Calculated properties

r2SCAN run on Ga4RhNi2Ca (No. 166) finished: mean net atomic charge of Ca from Bader analysis = 1.38 e, mean net atomic charge of Ni from Bader analysis = -0.41 e, mean net atomic charge of Rh from Bader analysis = -0.75 e, mean net atomic charge of Ga from Bader analysis = 0.05 e
r2SCAN run on Cd5B3O9Cl (No. 8) finished: mean net atomic charge of Cd from Bader analysis = 1.36 e, mean net atomic charge of B from Bader analysis = 2.41 e, mean net atomic charge of O from Bader analysis = -1.49 e, mean net atomic charge of Cl from Bader analysis = -0.61 e
r2SCAN+rVV10 run on C12H9BBr6MoN4O2 (No. 2) finished: mean net atomic charge of Mo from Bader analysis = 1.55 e, mean net atomic charge of B from Bader analysis = 2.07 e, mean net atomic charge of C from Bader analysis = 0.27 e, mean net atomic charge of O from Bader analysis = -1.23 e, mean net atomic charge of N from Bader analysis = -0.92 e, mean net atomic charge of H from Bader analysis = -0.10 e
r2SCAN run on ReTiCe2N6 (No. 14) finished: mean net atomic charge of Ce from Bader analysis = 2.10 e, mean net atomic charge of Ti from Bader analysis = 2.06 e, mean net atomic charge of Re from Bader analysis = 2.34 e, mean net atomic charge of N from Bader analysis = -1.43 e
r2SCAN run on Ga9Pd2Yb3 (No. 71) finished: mean net atomic charge of Yb from Bader analysis = 1.38 e, mean net atomic charge of Pd from Bader analysis = -0.79 e, mean net atomic charge of Ga from Bader analysis = -0.28 e
r2SCAN+rVV10 run on BiLa4As3 (No. 47) finished: mean net atomic charge of La from Bader analysis = 1.65 e, mean net atomic charge of Bi from Bader analysis = -1.49 e, mean net atomic charge of As from Bader analysis = -1.70 e
r2SCAN+U run on CrV(P2O7)2 (P1) finished: mean net atomic charge of Cr from Bader analysis = 2.04 e, mean net atomic charge of V from Bader analysis = 2.50 e, mean net atomic charge of P from Bader analysis = 3.89 e, mean net atomic charge of O from Bader analysis = -1.44 e
r2SCAN+rVV10 run on AcSbS (P4/nmm) finished: mean net atomic charge of Ac from Bader analysis = 1.94 e, mean net atomic charge of Sb from Bader analysis = -0.54 e, mean net atomic charge of S from Bader analysis = -1.41 e
r2SCAN run on Fe3ScGe2 (No. 191) finished: mean net atomic charge of Sc from Bader analysis = 1.60 e, mean net atomic charge of Fe from Bader analysis = -0.08 e, mean net atomic charge of Ge from Bader analysis = -0.68 e
r2SCAN run on GaNi3Ca2 (No. 194) finished: mean net atomic charge of Ca from Bader analysis = 1.25 e, mean net atomic charge of Ni from Bader analysis = -0.72 e, mean net atomic charge of Ga from Bader analysis = -0.35 e
r2SCAN+U run on Mo3LiCs2F12 (No. 166) finished: mean net atomic charge of Cs from Bader analysis = 0.95 e, mean net atomic charge of Li from Bader analysis = 0.93 e, mean net atomic charge of Mo from Bader analysis = 2.17 e, mean net atomic charge of F from Bader analysis = -0.78 e
r2SCAN run on Zn3Cu8Y (No. 156) finished: mean net atomic charge of Y from Bader analysis = 1.65 e, mean net atomic charge of Cu from Bader analysis = -0.28 e, mean net atomic charge of Zn from Bader analysis = 0.20 e
r2SCAN+rVV10 run on Ga2GeCl8 (No. 12) finished: mean net atomic charge of Ga from Bader analysis = 1.64 e, mean net atomic charge of Ge from Bader analysis = 1.20 e, mean net atomic charge of Cl from Bader analysis = -0.56 e
r2SCAN run on Sn2Ca3Li4N6 (No. 12) finished: mean net atomic charge of Li from Bader analysis = 0.86 e, mean net atomic charge of Ca from Bader analysis = 1.48 e, mean net atomic charge of Sn from Bader analysis = 1.73 e, mean net atomic charge of N from Bader analysis = -1.89 e
r2SCAN+rVV10 run on C7H4N2O2Se (No. 4) finished: mean net atomic charge of C from Bader analysis = 0.12 e, mean net atomic charge of H from Bader analysis = 0.12 e, mean net atomic charge of O from Bader analysis = -0.51 e, mean net atomic charge of N from Bader analysis = -0.45 e, mean net atomic charge of Se from Bader analysis = 0.59 e
r2SCAN run on TaTlCs2O4 (No. 44) finished: mean net atomic charge of Cs from Bader analysis = 0.85 e, mean net atomic charge of Tl from Bader analysis = 0.70 e, mean net atomic charge of Ta from Bader analysis = 2.72 e, mean net atomic charge of O from Bader analysis = -1.28 e
r2SCAN+U+rVV10 run on CrSrCsCl6 (No. 149) finished: mean net atomic charge of Cs from Bader analysis = 0.90 e, mean net atomic charge of Sr from Bader analysis = 1.63 e, mean net atomic charge of Cr from Bader analysis = 1.68 e, mean net atomic charge of Cl from Bader analysis = -0.70 e
r2SCAN run on Sc4ZnC2Bi (P-6m2) finished: mean net atomic charge of Sc from Bader analysis = 1.63 e, mean net atomic charge of Zn from Bader analysis = -1.04 e, mean net atomic charge of C from Bader analysis = -2.27 e, mean net atomic charge of Bi from Bader analysis = -0.92 e
r2SCAN run on FeCo2Se4 (No. 8) finished: mean net atomic charge of Co from Bader analysis = 0.61 e, mean net atomic charge of Fe from Bader analysis = 0.98 e, mean net atomic charge of Se from Bader analysis = -0.55 e
r2SCAN run on CuLi2P (No. 194) finished: mean net atomic charge of Li from Bader analysis = 0.86 e, mean net atomic charge of Cu from Bader analysis = -0.11 e, mean net atomic charge of P from Bader analysis = -1.61 e
r2SCAN+U run on CuMgSe2O6 (No. 12) finished: mean net atomic charge of Cu from Bader analysis = 1.18 e, mean net atomic charge of Mg from Bader analysis = 1.78 e, mean net atomic charge of Se from Bader analysis = 2.04 e, mean net atomic charge of O from Bader analysis = -1.17 e
r2SCAN run on FeSc4Cl5 (P42/nnm) finished: mean net atomic charge of Fe from Bader analysis = -2.26 e, mean net atomic charge of Sc from Bader analysis = 1.55 e, mean net atomic charge of Cl from Bader analysis = -0.79 e
r2SCAN+U run on Np2InK3O9 (No. 164) finished: mean net atomic charge of K from Bader analysis = 0.85 e, mean net atomic charge of In from Bader analysis = 2.02 e, mean net atomic charge of Np from Bader analysis = 2.83 e, mean net atomic charge of O from Bader analysis = -1.14 e
r2SCAN run on Al8NiY2 (No. 123) finished: mean net atomic charge of Y from Bader analysis = 1.26 e, mean net atomic charge of Ni from Bader analysis = -3.36 e, mean net atomic charge of Al from Bader analysis = 0.10 e